When thermal ALD of W on W(110) from WBr5, then Si2H6 (doses: 10 Pa for 2 s then 100 Pa for 10 s, with 5 s purges) is calculated with a mean-field microkinetic model on r2SCAN+rVV10//rev-vdW-DF2 (worse than guessing on published processes) (remark: this model missed its lab check; self-limited growth, with solid WSi2 favoured), the net per-cycle W growth at 100 °C is 3.4 atoms/nm².